DFT results

| Formula | Symmetry | Theory | Refractive index at 589 nm (along b) | Refractive index at 589 nm (along a) | Refractive index at 589 nm (perpendicular to the ab plane) |
|---|---|---|---|---|---|
| Cs3YU2Te6 | C2/m | r2SCAN+rVV10 shifted to the HSE06 gap | 2.22 | 2.23 | 2.36 |